compound; space group; system; theory; remark; γ_surf [J/m^2]
Mo-Ir-Al compound MoIr5Al4; P4/mmm, no. 123; (101) slab, d_slab = 11.4 Å; BEEF-vdW; doubtful: it includes the strain energy of another functional's geometry; 2.78
W-Pt-Cu compound W4Pt5Cu; P4/mmm, no. 123; (110) slab, d_slab = 7.7 Å; PBEsol; -; 2.84
palladium(II) metaarsenate (11-20); P-31m, no. 162; d_slab = 4.9 Å; PET-OMat-S (machine-learned potential); -; 0.34
ordered Ta0.5Nb0.5W3 (100); Imm2, no. 44; d_slab = 7.9 Å; r2SCAN+SOC; doubtful: it includes the strain energy of another functional's geometry; 4.04
Cu2GeSSe2 (100); Cmc2_1, no. 36; d_slab = 5.8 Å; PET-OMat-S (machine-learned potential); -; 0.18
PdGeBi (100); C2/m, no. 12; d_slab = 13.1 Å; HSE06; doubtful: it includes the strain energy of another functional's geometry; 0.47
Pd7SnP2 (palladium tin phosphide); Fmmm, no. 69; (110) slab, d_slab = 5.9 Å; HSE06; doubtful: it includes the strain energy of another functional's geometry; 1.08
Sr2Pd4P3 (strontium palladium phosphide); I-4m2, no. 119; (100) slab, d_slab = 8.4 Å; HISS; doubtful: it includes the strain energy of another functional's geometry; 1.13
Ir-Co-Ag compound IrCo4Ag3; P3m1, no. 156; (11-20) slab, d_slab = 6.7 Å; r2SCAN; -; 1.52
Ca3Ir2B (calcium iridium boride); C2/c, no. 15; (100) slab, d_slab = 4.5 Å; HSE06; doubtful: it includes the strain energy of another functional's geometry; 0.94
YScAl2N4 (yttrium scandium aluminum nitride); R3m, no. 160; (11-20) slab, d_slab = 4.7 Å; HISS; doubtful: it includes the strain energy of another functional's geometry; 2.50
Ru-Cu-Al compound RuCuAl2; Fm-3m, no. 225; (110) slab, d_slab = 6.3 Å; PBEsol; -; 1.64
Sr-Pd-Ag compound Sr2PdAg; P2_1/m, no. 11; (010) slab, d_slab = 4.6 Å; HSE06; doubtful: it includes the strain energy of another functional's geometry; 0.58
AgTlO2; R-3m; (11-20) surface, 5.1 Å film; r2SCAN; -; 0.63
Ba4PtAg2; C2/m; (110) surface, 9.0 Å film; SG4; doubtful: it includes the strain energy of another functional's geometry; 0.57
Co-Ni-Cu compound CoNiCu4; Cm, no. 8; (010) slab, d_slab = 3.7 Å; HSE06; doubtful: it includes the strain energy of another functional's geometry; 1.55
TlCuBiCl6 (thallium copper bismuth chloride); C2, no. 5; (100) slab, d_slab = 3.5 Å; r2SCAN; -; 0.19
Nb2Ru6B; Fm-3m; (111) surface, 9.1 Å film; r2SCAN; -; 2.83
Co-Pt-Ni compound CoPt2Ni4; C2/m, no. 12; (110) slab, d_slab = 10.0 Å; HISS; doubtful: it includes the strain energy of another functional's geometry; 1.83
La4InTe3; I4/mmm; (100) surface, 12.8 Å film; PBEsol; -; 0.55
Au-In compound AuIn8; I4/mmm, no. 139; (101) slab, d_slab = 8.2 Å; HSE06; doubtful: it includes the strain energy of another functional's geometry; 0.35
ScCoBN (100); P4/nmm, no. 129; d_slab = 6.6 Å; r2SCAN; -; 2.58
BaCuTeO6; P312; (11-20) surface, 7.7 Å film; r2SCAN; -; 0.97
Pt5Al; C2/m; (100) surface, 22.9 Å film; r2SCAN+SOC; doubtful: it includes the strain energy of another functional's geometry; 1.73
Zr2Ti2N3 (zirconium titanium nitride); C2/m, no. 12; (110) slab, d_slab = 9.0 Å; HSE06; doubtful: it includes the strain energy of another functional's geometry; 2.52
TaCoCuAl; P4mm; (110) surface, 6.0 Å film; PBEsol; -; 2.14
Ca3WN3 (calcium tungsten nitride); P6_3/m, no. 176; (0001) slab, d_slab = 5.0 Å; HSE06; doubtful: it includes the strain energy of another functional's geometry; 0.62
Y-Zn compound Y5Zn; P4/mmm, no. 123; (110) slab, d_slab = 5.0 Å; MACE-MPA-0 (machine-learned potential); -; 0.89
Sc-Zr-Zn compound ScZrZn2; Fm-3m, no. 225; (110) slab, d_slab = 11.6 Å; HSE06; doubtful: it includes the strain energy of another functional's geometry; 1.58
Sr-Mg-Cu compound SrMg3Cu; P2_1/m, no. 11; (001) slab, d_slab = 13.7 Å; HSE06; doubtful: it includes the strain energy of another functional's geometry; 0.70
ordered NiGa0.8Al0.2 (110); P4/mmm, no. 123; d_slab = 6.1 Å; HSEsol; doubtful: it includes the strain energy of another functional's geometry; 1.59
La3Au2Si4; C2/m; (010) surface, 8.5 Å film; optB88-vdW; doubtful: it includes the strain energy of another functional's geometry; 1.36